{"compound": "I4N4O2Zr5", "space_group": "#164", "method": "r2SCAN+rVV10", "bulk modulus B_0 [GPa]": 58}